DFT results

formula	method	remark	exchange rate per path with a surface atom at 25 °C [s⁻¹]	exchange rate per path with a surface atom at 100 °C [s⁻¹]	exchange rate per path with a surface atom at 250 °C [s⁻¹]	exchange rate per path with a surface atom at 400 °C [s⁻¹]
W monomer on Cu(111) with a quarter of the first-layer atoms replaced by Pb	transition-state theory on RPBE with r2SCAN+rVV10's prefactor	not checked against measurements; the adatom is metastable, as it's lower once it enters or rearranges the surface; functionals disagree on its spin; the added element's arrangement is assumed; the prefactor is assumed, and may be tenfold off	0.0025	2.6	7200	580000
isolated tungsten adatom on the (111) surface of gold subjected to 3% tensile biaxial strain	transition-state theory on PBEsol with r2SCAN+rVV10's prefactor	not checked against measurements; the adatom is metastable, as it's lower once it enters or rearranges the surface; the prefactor is assumed, and may be tenfold off; only a scale, as the barrier is under 3 kT	8.5e+11	1.1e+12	1.5e+12	1.8e+12